First-principles data

formula & space group & case & functional & DOS within ~0.4 eV of E_F [states/eV per atom] \\
\hline
NbVC & C2/m, monoclinic & - & LDA & 0.644 \\
LaPt3Sn & P4mm & neutral La interstitial, 30-atom cell & HSE12s & 0.390 \\
SnSi3CGe3 & Amm2, orthorhombic & - & HSE & 0.207 \\
Pt2PdAl & P4/mbm & Ga substituting for Al, 1 in 8 & r²SCAN & 0.568 \\